Calculated properties

r2SCAN+rVV10 gives the neutral O vacancy (V_O) (site 1 of 3) in double perovskite Ca2CoTeO6 (supercell size: 40 atoms, reference: pure elements) a formation energy of 3.6 eV.
TPSS gives neutral antisite Y on the Al sublattice (Y_Al) (5-fold site) in Y2PdAuAl4 (space group Amm2, no. 38) (supercell size: 32 atoms, reference: pure elements) (remark: doubtful: it includes the strain energy of another functional's geometry) a formation energy of 1.6 eV.
r²SCAN gives the neutral In vacancy (V_In) (9-fold site) in NaInSb (space group P1, no. 1) (supercell size: 36 atoms, reference: pure elements) (remark: doubtful) a formation energy of 1.3 eV.
HSE06 gives the neutral I vacancy (V_I) in MgHgI2 (space group P63/mmc, no. 194) (supercell size: 32 atoms, reference: pure elements) a formation energy of 3.5 eV.